DFT results

r2SCAN meta-GGA predicts that CaAlSiH (space group P3m1) (at 300 K) has a lattice thermal conductivity within one 100 nm grain (a) of 7.3 W/(m K), a lattice thermal conductivity within one 100 nm grain (b) of 7.3 W/(m K) and a lattice thermal conductivity within one 100 nm grain (c) of 5.0 W/(m K). r2SCAN meta-GGA predicts that O₄PTl (space group Cmcm) (at T = 300 K) has a lattice thermal conductivity within one 100 nm grain (a) of 3.2 W/(m K), a lattice thermal conductivity within one 100 nm grain (b) of 1.7 W/(m K) and a lattice thermal conductivity within one 100 nm grain (c) of 2.5 W/(m K). r2SCAN meta-GGA predicts that ordered Sn₀.₅Ge₀.₂₅Si₀.₂₅ (space group I4̄2d) (at T = 600 K) has a lattice thermal conductivity within one 100 nm grain (a) of 6.0 W/(m K), a lattice thermal conductivity within one 100 nm grain (b) of 6.0 W/(m K) and a lattice thermal conductivity within one 100 nm grain (c) of 5.5 W/(m K). r²SCAN+U gives Ca₃Mn₂O₁₂Si₃ (space group I4₁/a) (at T = 300 K) a lattice thermal conductivity within one 100 nm grain (a) of 2.4 W/(m K), a lattice thermal conductivity within one 100 nm grain (b) of 2.4 W/(m K) and a lattice thermal conductivity within one 100 nm grain (c) of 2.3 W/(m K). r²SCAN+rVV10 gives Ag₃Se₂TaTe₂ (space group Cmm2) (at T = 300 K) a lattice thermal conductivity within one 100 nm grain (a) of 0.98 W/(m K), a lattice thermal conductivity within one 100 nm grain (b) of 1.0 W/(m K) and a lattice thermal conductivity within one 100 nm grain (c) of 1.0 W/(m K). r2SCAN meta-GGA predicts that B₂CaO₆Ti (space group R3̄) (at T = 600 K) has a lattice thermal conductivity within one 100 nm grain (a) of 4.6 W/(m K), a lattice thermal conductivity within one 100 nm grain (b) of 4.6 W/(m K) and a lattice thermal conductivity within one 100 nm grain (c) of 2.5 W/(m K). r²SCAN+rVV10 predicts that AsBa₄OSb (space group I4mm) (at T = 300 K) has a lattice thermal conductivity within one 100 nm grain (a) of 0.77 W/(m K), a lattice thermal conductivity within one 100 nm grain (b) of 0.77 W/(m K) and a lattice thermal conductivity within one 100 nm grain (c) of 0.44 W/(m K). r2SCAN meta-GGA predicts that Ca2MnWN4 (space group Pmn21) (at 300 K) has a lattice thermal conductivity within one 100 nm grain (a) of 6.0 W/(m K), a lattice thermal conductivity within one 100 nm grain (b) of 3.8 W/(m K) and a lattice thermal conductivity within one 100 nm grain (c) of 6.3 W/(m K). r²SCAN+rVV10 predicts that manganese zirconium telluride (MnZrTe₃) (space group P2₁/m) (at T = 300 K) has a lattice thermal conductivity within one 100 nm grain (a) of 0.86 W/(m K), a lattice thermal conductivity within one 100 nm grain (b) of 1.7 W/(m K) and a lattice thermal conductivity within one 100 nm grain (c) of 1.5 W/(m K). r²SCAN+rVV10 gives AgIn4AlSe8 (space group P-42m) (at 300 K) a lattice thermal conductivity within one 100 nm grain (a) of 1.5 W/(m K), a lattice thermal conductivity within one 100 nm grain (b) of 1.5 W/(m K) and a lattice thermal conductivity within one 100 nm grain (c) of 0.46 W/(m K). r2SCAN meta-GGA predicts that ordered BeTe₀.₅S₀.₅ (space group I4̄2d) (at T = 300 K) has a lattice thermal conductivity within one 100 nm grain (a) of 9.8 W/(m K), a lattice thermal conductivity within one 100 nm grain (b) of 9.8 W/(m K) and a lattice thermal conductivity within one 100 nm grain (c) of 11 W/(m K). r²SCAN+rVV10 predicts that Br₄Cl₂Cs₂Se (space group I4/mmm) (at T = 300 K) has a lattice thermal conductivity within one 100 nm grain (a) of 0.53 W/(m K), a lattice thermal conductivity within one 100 nm grain (b) of 0.53 W/(m K) and a lattice thermal conductivity within one 100 nm grain (c) of 0.73 W/(m K). r2SCAN meta-GGA gives calcium titanium oxide (CaTiO₃) (space group P2₁/c) (at T = 600 K) a lattice thermal conductivity within one 100 nm grain (a) of 2.4 W/(m K), a lattice thermal conductivity within one 100 nm grain (b) of 2.5 W/(m K) and a lattice thermal conductivity within one 100 nm grain (c) of 2.2 W/(m K). r2SCAN meta-GGA gives Ca₂Ge₃O₈ (space group C2/m) (at T = 600 K) a lattice thermal conductivity within one 100 nm grain (a) of 2.6 W/(m K), a lattice thermal conductivity within one 100 nm grain (b) of 3.0 W/(m K) and a lattice thermal conductivity within one 100 nm grain (c) of 3.9 W/(m K). r2SCAN meta-GGA gives strontium magnesium silicide (SrMg₃Si₂) (space group C2/m) (at T = 600 K) (remark: metallic, and in good metals electrons carry most of the heat; the lattice part leaves out scattering by electrons, so may be too high) a lattice thermal conductivity within one 100 nm grain (a) of 1.1 W/(m K), a lattice thermal conductivity within one 100 nm grain (b) of 1.2 W/(m K) and a lattice thermal conductivity within one 100 nm grain (c) of 0.96 W/(m K). r2SCAN meta-GGA predicts that CsF₆Ga₃O₆Se₂ (space group P6₃mc) (at T = 300 K) has a lattice thermal conductivity within one 100 nm grain (a) of 2.3 W/(m K), a lattice thermal conductivity within one 100 nm grain (b) of 2.3 W/(m K) and a lattice thermal conductivity within one 100 nm grain (c) of 0.83 W/(m K).